Calculated properties

According to r2SCAN, a N interstitial defect in monoclinic hafnia [P21/c, No. 14] (net spin 1 μB at charge -2 and 0 μB at charge -3) (remark: one charge is never the lowest (negative U); the same atoms are lower as another defect; the host also self-traps holes; such energies were too low in their lab check) has a vertical PL energy, valence band hole captured by the defect at q = -3 of 0.77 eV and a vertical photoionisation energy for hole release from charge state -2 of 4.07 eV. According to B3LYP-D4/C-PCM with 12 explicit outer waters, [MoF4(H2O)2](aq) (octahedral, triplet) has an average molybdenum–fluorine bond length of 1.940 Å, an average Mo–O distance to the coordinated water molecules of 2.107 Å, a number of hydrogen bonds donated to outer-sphere water molecules of 4 and a number of solute–outer water hydrogen bonds with the solute as acceptor of 4. At the RPBE on r2SCAN geometries level, interstitial boron at a coherent (10-12) twin boundary in ruthenium (Ru) [P63/mmc, No. 194] (remark: not checked against measurements; may be too low, as whole planes slid) shows a defect–fault interaction energy at the energetically preferred fault site, negative if attractive of -0.887 eV. At the ωB97M-V//ωB97X-D3(BJ) level, gaseous Te2 (name: ditellurium) (remark: not checked against measurements; spin-contaminated) shows an IE_v of 8.18 eV. According to optB88-vdW//rev-vdW-DF2, the dissociation of adsorbed HfNI into adsorbed HfN and I on Hf/N-terminated HfN(100) (remark: this method puts whole depositions too far uphill; the program warned about an electronic state) has a reaction energy relative to isolated adsorbed species, without coadsorbate interactions of 0.30 eV. At the r2SCAN level, an O atom (bonded to 1 In and 2 Zn; 3.78 Å from the defect) at interstitial H (charge -1; as a hydroxyl; nearest metals Ga at 2.4 Å, In at 2.7 Å, Ga at 2.7 Å, In at 2.9 Å and Ga at 3.2 Å) in a-InGaZnO4 obtained at a quenching rate of 3 K ps⁻¹ (remark: such values missed their lab check; a learned potential made the glass; it may ionize in a larger cell; metals trap two of the electrons, and in HSE06 such forms are almost never as stable as charge +1) shows a nuclear quadrupole coupling constant C_Q of ¹⁷O of 4.64 MHz and a quadrupolar asymmetry parameter ηQ of 0.55. At the transition-state theory on rev-vdW-DF2//r2SCAN+rVV10 level, the reaction N-H* + HfI4 → N-HfI3* + HI (first ligand exchange) on β-Si3N4(0001) with 6.0 NH2 and 6.0 NH per nm² (1.50 nm² cell) (remark: r2SCAN+rVV10 missed its lab check on barriers; a lower path may exist; the products lie above the transition state) shows a log10 r (r in s⁻¹ per free site), from the gas phase at 1 Torr and 200 °C of 3.6, a log10 r (r in s⁻¹ per free site), from the gas phase at 1 Torr and 300 °C of 2.7 and a log10 r (r in s⁻¹ per free site), from the gas phase at 1 Torr and 400 °C of 2.1. At the HISS level, F_O in amorphous In-Ga-Zn-O (In:Ga:Zn = 1:4:1) (at an O site originally bonded to Ga at 1.82 Å, Zn at 1.96 Å, In at 2.08 Å) (remark: a learned potential made the glass; not checked against measurements; one site in one model) shows an O vacancy filling energy relative to ½F2 (q = 0 empty, q = +1 filled, EF at the CBM, negative if exothermic) of -3.70 eV and an O vacancy filling energy relative to ½F2 (q = +2 empty, q = +1 filled, EF at the CBM, negative if exothermic) of -6.14 eV. At the ωB97M-V/SMD//B3LYP-D4 with no outer waters level, [RuF(OH)3(H2O)2]⁻(aq) (octahedral, doublet) shows a q_IAO(Ru) of 1.33 e, a partial charge of the coordinated fluorine atom in the intrinsic atomic orbital basis of -0.76 e, a mean q_IAO per OH ligand of -0.62 e, a mean net charge per inner-sphere water molecule in the intrinsic atomic orbital basis of 0.14 e, a charge of the most positive hydrogen atom in the intrinsic atomic orbital basis of 0.433 e and a Ru spin population of 0.88. According to r2SCAN ΔSCF on r2SCAN+rVV10 geometries, a surface Ni atom (bonded to 4 Si, and to 2 C of the adsorbate; 0.2 Å above the adsorbate-free surface's top heavy atom) beside intact adsorbed MgCp2 on bare NiSi(010), in the setting Pnma, whose b is the shortest axis (coverage 0.89 per nm²) (remark: its lab check passed, but had no case like this; the thin slab distorts; the surface is metastable, as it has a lower form; partly dissociated, with a bond stretched by over 18%; at best metastable, as a reacted form is lower) has a ΔBE(Ni 2p3/2) vs. the substrate peak of -0.69 eV, an initial-state contribution to the substrate-referenced nickel 2p3/2 binding-energy shift of -0.71 eV and a final-state relaxation term in BE(Ni 2p3/2) − BE(substrate Ni 2p3/2) of 0.02 eV. According to PBEsol on r2SCAN geometries, one impact of a neutral 50 eV Ar atom on rearranged form of amorphous SiO2 with F (incident along the normal, aimed at a point 0.1 Å from the middle of the widest gap between the top atoms, on a line that passes 1.84 Å from F 0.5 Å below the top and 1.56 Å from O 1.2 Å below the top, slab at 0 K) (remark: not checked against measurements; a longer run might end differently; one trajectory, not a mean; a learned potential made the glass) has a lasting energy change (of the relaxed slab holding the Ar and whatever left it, at rest, over the untouched slab and the free projectile) of 3.45 eV. According to PBEsol, the band of the Al-N stretch of NH2 bonded to Al (mixed with the motion of the slab's own bonds; 2 modes per cell) at the reacting site before the step N-H* + SiMe3(NMe2) → N-SiMe3* + HNMe2 on AlN(10-10) passivated with one NH2 group on every outermost Al and one H atom on every outermost N (0.9 nm² cell) has a mean harmonic wavenumber weighted by IR intensity of 707 1/cm. At the r2SCAN level, an O vacancy near the interface of amorphous Al2O3 on amorphous In3GaZn2O8 (6.6 Å into the amorphous In3GaZn2O8 from interface 2, total charge +2, reaction: H in the O vacancy + H on a nearby anion → the vacancy + H2) (remark: one path at one site in one model; not checked against measurements) shows an activation energy of the forward reaction of 1.32 eV, an energy of the transition state relative to the final state of 0.17 eV and a reaction energy of 1.15 eV. At the HSE06 ΔSCF level, a Zn atom (bonded to 4 O at 1.85 to 2.10 Å; 2.1 Å from the defect's centre; 1.4 Å into the amorphous HfO2 from the interface) at an O vacancy with added 2 F (charge 0; 0.8 Å into the amorphous HfO2 from the interface) in a stack of bilayer of a-HfO2 on top of a-InGaZnO4 (remark: atoms' shifts narrowly missed their lab check; one small model of the interface; includes a wider rearrangement of the stack; atoms move off their sites; the band offset between the layers probably has the wrong sign) shows a Zn 2p core-electron binding energy shift (ΔCEBE), zeroed at the interior average of the amorphous InGaZnO4 film without the defect of -0.37 eV. According to r2SCAN, an O atom (bonded to 3 Zn; 3.82 Å from the defect) at interstitial H (charge -1; as a hydroxyl; nearest metals Zn at 2.4 Å, Zn at 2.4 Å, Zn at 2.6 Å, Zn at 2.6 Å and Zn at 2.7 Å) in amorphous Ga-Zn oxide (Ga:Zn = 1:5) (remark: not checked against measurements; a learned potential made the glass; metals trap two of the electrons, and in HSE06 such forms are almost never as stable as charge +1; includes a lasting rearrangement of the glass; without the cell's charged background, about 0.2 eV higher per unit of positive charge; with the core hole its sign may differ) has a ΔEB(O 1s, initial state) with respect to the pristine-film O average of -0.59 eV and a defect-induced initial-state shift in the O 1s binding energy of the same atom of -0.37 eV. At the ωB97M-V//ωB97X-D3(BJ) level, the gas-phase ion-pair process e⁻ + Ir(NH2)2 → Ir(NH2)⁺ + NH2⁻ + e⁻ (remark: not checked against measurements) shows a minimum energy thermochemically required for the reaction at 0 K of 10.97 eV. At the PBEsol on rescaled r2SCAN geometries level, a free-standing [100] nanowire (d = 1.21 nm) of niobium phosphide (NbP) [I41md, No. 109] (24 atoms per repeat, as Nb12P12) shows a maximum atomic magnetic moment of 0.48 μ_B, a lowest site magnetic moment (largest moment taken as positive) of -0.11 μ_B and a signed sum of atomic magnetic moments in the 24-atom cell of 1.14 μ_B. At the PBE0-D3(BJ)//ωB97X-D3(BJ) level, the gas-phase dissociative ionization e⁻ + imidazole → C3H3N2⁺ (SMILES C1=CN=C[N]1) + H + 2 e⁻ shows a minimum energy thermochemically required for the reaction at 0 K of 13.78 eV. At the DD-PBE0 level, Cl on O's site in amorphous In-Ga-Zn oxide (In:Ga:Zn = 10:1:1) (at an O site originally bonded to Ga at 1.86 Å, In at 2.18 Å, In at 2.24 Å, In at 2.28 Å) (remark: a learned potential made the glass; not checked against measurements; one site in one model; the ion has left its site, so it's more like an interstitial near a neutral vacancy; includes a lasting rearrangement of the glass) shows a (+/-) transition level below the conduction band of -0.21 eV. At the r2SCAN level, Nb at the Σ7 (321)[-111] symmetric tilt grain boundary in bcc Mo (substituting for Mo 0.8 Å from the boundary plane, one solute atom per 0.93 nm²) (remark: this method missed its lab check) shows a dopant or impurity segregation energy, bulk Mo substitutional site as zero (negative if trapped) of 0.05 eV. At the RPBE on rescaled rev-vdW-DF2 geometries level, the Sc-terminated ScSi(010) surface with one Sc atom at 2.6 Å depth replaced by Ge (axes c < a < b) (remark: the same calculation in rev-vdW-DF2 missed its lab check on pure metals; run without spin, though it may be magnetic) shows a formation energy of substitutional Ge on the Sc site (referenced to the elemental solids) of 2.81 eV. At the r2SCAN level, a Ga atom (bonded to 4 O; 3.90 Å from the defect) at an O vacancy holding one H (charge -1; as H on metal; the missing O was bonded to 2 In and 2 Ga; nearest metals In at 2.0 Å, In at 2.3 Å, Ga at 2.3 Å, Ga at 2.3 Å and In at 2.9 Å) in amorphous In-Ga-Zn oxide (In:Ga:Zn = 3:2:1) (remark: such values missed their lab check; a learned potential made the glass; it may ionize in a larger cell; metals trap two of the electrons, and in HSE06 such forms are almost never as stable as charge +1; the sign means little, as η is near 1) shows a C_Q (e²qQ/h) of ⁷¹Ga of -16.2 MHz and a quadrupolar asymmetry parameter ηQ of 0.91. According to r2SCAN+rVV10//rev-vdW-DF2, PF3 adsorbed on Si-terminated PtSi(011) (axes b < a < c) (remark: the same calculation in rev-vdW-DF2 missed its lab check on binding energies) has a harmonic Gibbs free energy of adsorption at 10 Pa and 200 °C of 0.56 eV, a harmonic Gibbs free energy of adsorption at 10 Pa and 300 °C of 0.81 eV and a harmonic Gibbs free energy of adsorption at 10 Pa and 400 °C of 1.06 eV. According to r2SCAN+rVV10, one H2O molecule in amorphous HfSiO4 network (at one cell's bottleneck, centred 1.93 Å from the nearest atom of the undisturbed glass, closest contact H to O 1.71 Å, at the transition state) (remark: a learned potential made the glass; for the intact gas, which may also react with the glass; the gas only turns or shifts at the saddle; the barrier is only a lower bound for its path) has a total Bader charge of the molecule of 0.03 e, a greatest distance between bonded atoms of the molecule of 0.996 Å, a maximum atomic displacement of the glass of 0.63 Å and a deformation energy of the glass of 1.00 eV. According to r2SCAN+rVV10, the etch step *ZrF5 + *O + HF(g) + H2O(g) → *ZrF5-F + *O-H + H2O(g) (HF splitting its H-F bond over ZrF5 and O, with H2O as the proton's relay) on F-covered monoclinic ZrO2(-111), 18.0 F atoms/nm² (1.33 nm² cell) (remark: not checked against measurements; a barrierless path may exist; a higher saddle may lie on the way; other bonds change too; the product is barely a minimum; the product isn't quite the equation's; the saddle covers only a later part of the step; the saddle covers only part of the step; the saddle may be that of another motion; the surface is metastable, as it has a lower form) has a reverse activation barrier relative to the adsorbed products of 0.03 eV. According to HISS, a dangling bond of Si3≡Si• type near the Si(001)/Si2N2O interface (1.0 Å into the Si from interface 2, total charge 0, reaction: Si• + HF → Si-F + H) (remark: one path at one site in one model; a route with other bond changes is lower; the released atom ends up bonded, not free; an end point may not be fully relaxed; not checked against measurements) has an energy at the top of the minimum-energy path relative to the unreacted neutral dangling bond and isolated HF of 1.67 eV. According to harmonic transition-state theory on optB88-vdW//rev-vdW-DF2, the reaction chain-C6* → CCCCC* + C* on Al-terminated θ-CuAl2(001) (chain-C6: a chain of bare carbon atoms) (remark: the same calculation in rev-vdW-DF2 missed its lab check on barriers; the surface itself rearranges) has a log10 of the forward rate constant in s⁻¹ at 200 °C of -1.3, a log10 of the forward rate constant in s⁻¹ at 300 °C of 1.2, a log10 of the forward rate constant in s⁻¹ at 400 °C of 2.9 and a base-10 logarithm of the per-site reverse rate constant in s⁻¹ at 300 °C and unit coverages of 0.5. At the PBE0-D3(BJ)//ωB97X-D3(BJ) level, electron-impact ion-pair formation from gas-phase B(CF3)3 yielding rearranged B(CF3)2⁺ and the CF3⁻ anion (remark: not checked against measurements) shows a minimum energy thermochemically required for the reaction at 0 K of 8.43 eV. At the rev-vdW-DF2 level, CCHCHO* on Cu(111) shows a minimum bond length from adsorbed-species carbon to surface copper of 1.93 Å, a minimum bond length from adsorbed-species oxygen to surface copper of 2.02 Å, a longest carbon-carbon bond length in the adsorbate of 1.43 Å, a maximum C–H bond distance in the adsorbate of 1.11 Å and a r(C–O) within the adsorbate of 1.26 Å. According to ωB97M-V//PBE0-D3(BJ), gaseous Fe(Me-amd)3 (Me-amd: N,N'-dimethylacetamidinato) (remark: a ground state's spin is unsure) has an energy of the doublet relative to the sextet of 0.7 kJ/mol and an energy of the quartet relative to the sextet of 37.0 kJ/mol. According to scalar-relativistic ωB97M-V, an isolated pair of neutral Cl and Ta atoms (lowest electronic state found, spin-unrestricted) (remark: unlike r2SCAN's) has a 2M_S at R = 0.7 Å of 0.00, a 2M_S at R = 1.2 Å of 2, a 2M_S at R = 1.3 Å of 2, a 2M_S at R = 1.4 Å of 2, a 2M_S at R = 1.5 Å of 2 and a 2M_S at R = 1.6 Å of 2. According to ωB97M(2)//PBE0-D3(BJ), the gas-phase reaction Ru(MeCp)(dmpd) + H2 → Ru(MeCp)H + Hdmpd (dmpd: 2,4-dimethylpentadienyl) (remark: not checked against measurements; the saddle lies below the separated products; oxidative addition wasn't searched) has an enthalpy of activation, ΔH‡, at T = 298 K for a single step, with separated reactants as the zero of enthalpy of 197.5 kJ/mol.